Calculations on the Pbcn MgTe2O5(110)/Fm-3m PbS(110) heterojunction, coincidence cell 2 with r2SCAN+rVV10 with HSE06 band edges yield a valence offset (film less substrate) of -1.00 eV and a conduction offset (film less substrate) of 1.82 eV. With r2SCAN+rVV10 with HSE06 band edges, we obtain for Pnma SrCaSi(100) on Cmc21 Al4CO4(110) a valence offset (film less substrate) of 3.06 eV and a conduction offset (film less substrate) of -1.31 eV. Calculations on Cmce FeSi2(110) on I41/amd BaCu2O2(112) with r2SCAN+rVV10 with HSE06 band edges yield a valence offset (film less substrate) of 1.09 eV and a conduction offset (film less substrate) of 0.125 eV. With r2SCAN+rVV10 with HSE06 band edges, we obtain for P21/m HfS3(001) on Ia-3 Y2O3(110) a valence offset (film less substrate) of -0.710 eV and a conduction offset (film less substrate) of -4.45 eV.